crystal & system & functional & remark & relative potential energy (reference: substrate at rest, projectile far from the surface) [eV] \\
\hline
bare MgO(100) & one impact of a neutral 35 eV Ar atom, incident along the normal, aimed at a point 0.1 Å from the highest Mg atom, on a line that passes 0.10 Å from Mg at the top and 0.09 Å from O 2.1 Å below the top, slab at 0 K, at the moment of the greatest force on the projectile & r²SCAN+rVV10 on r²SCAN geometries & not checked against measurements; one trajectory, not a mean & 15.45 \\